First-principles data

KNbSe2 (potassium niobium selenide) (P63/mmc, no. 194) (gap: HSE06, wavelength: 589, thickness: 500) was studied in an independent-particle absorption spectrum (r2SCAN+rVV10, shifted to HSE06's gap), where its calculated height of the onset of absorption above the band gap equals 0.20 eV, its spread of the onset of absorption between polarisations equals 0.42 eV, its absorption coefficient at 589 nm equals 29.84 per μm, its limiting solar efficiency of a film 500 nm thick equals 27.0 %, its refractive index at 589 nm equals 3.74 and its birefringence at 589 nm equals 1.622. Within an independent-particle absorption spectrum (r2SCAN+rVV10, shifted to HSE06's gap), B2CsO6Ta (Cc, no. 9) (gap: HSE06, wavelength: 589, thickness: 500) is found to have a calculated height of the onset of absorption above the band gap of 0.38 eV, a spread of the onset of absorption between polarisations of 0.23 eV, an absorption coefficient at 589 nm of 0.00 per μm, a limiting solar efficiency of a film 500 nm thick of 0.0 %, a refractive index at 589 nm of 1.81 and a birefringence at 589 nm of 0.034.